First-principles data

HSE06 hybrid DFT run on Ag6SrF8 in No. 148, +1.5% uniaxial strain along [1-100] finished: calculated energy gap = 2.3 eV
r2SCAN meta-GGA run on SnHfO4 in No. 65, at 5 GPa finished: calculated energy gap = 3.2 eV
DFT (PBEsol) run on ordered NbAs0.25P0.75 in No. 8 finished: calculated energy gap = 0.0 eV
M06-SX run on PdCd2 in P-3m1 finished: calculated energy gap = 0.0 eV
PBEsol+DMFT run on TaMoO4 in No. 113 finished: calculated energy gap = 0.0 eV
HSE06 hybrid DFT run on CaLaIrIn in Amm2 finished: calculated energy gap = 0.0 eV
DFT (PBEsol) run on RaAuSeF in P4/nmm, -1% biaxial strain in the (110) plane finished: calculated energy gap = 0.2 eV
vdW-DF-cx run on VCa2O3 in No. 71, -0.8% uniaxial strain along [010] finished: calculated energy gap = 1.3 eV